formula & symmetry & method & average first-shell bond length around the Li site [angstrom] \\
\hline
In3Li5O4 & Pm & PBEsol & 1.901 \\